Calculated properties

Calculations on an O atom (bonded to 3 Ga; 2.53 Å from the defect) at interstitial H (charge +1; as a hydroxyl; nearest metals Ga at 2.6 Å, In at 2.6 Å, Zn at 2.6 Å, Zn at 2.9 Å and Ga at 3.2 Å) in am-InGaZnO4 with r2SCAN (remark: not checked against measurements; a learned potential made the glass; includes a lasting rearrangement of the glass; without the cell's charged background, about 0.2 eV higher per unit of positive charge; with the core hole its sign may differ) yield an initial-state contribution to the O 1s binding energy shift from the average over O atoms in the defect-free film of 0.38 eV and an initial-state contribution to the O 1s binding energy shift, referenced to the same atom with no defect present of -0.35 eV.
With r2SCAN, we obtain for an O atom (bonded to 2 In and 2 Zn; 3.46 Å from the defect) at an O vacancy (charge 0; the missing O was bonded to 2 In and 2 Zn; nearest metals Zn at 1.7 Å, Zn at 1.8 Å, In at 2.4 Å, In at 2.7 Å and Zn at 2.7 Å) in amorphous In-Ga-Zn-O (In:Ga:Zn = 5:1:3) (remark: not checked against measurements; a learned potential made the glass; with the core hole its sign may differ) an initial-state contribution to the O 1s binding energy shift from the average over O atoms in the defect-free film of 0.01 eV and an initial-state contribution to the O 1s binding energy shift, referenced to the same atom with no defect present of -0.10 eV.